According to r2SCAN+rVV10, a surface Si atom (bonded to 3 C, and to F of the adsorbate; 0.1 Å below the adsorbate-free surface's top heavy atom) beside reacted F2 (split into F (on Si) and HF (with H from the slab, with no bond to the surface)) on 4H-SiC(0001), with one H on each top Si atom (coverage 1.02 per nm²) (remark: other products may be lower) has a bond length Si-C of 1.86 Å and a bond length Si-F (to the adsorbate) of 1.62 Å.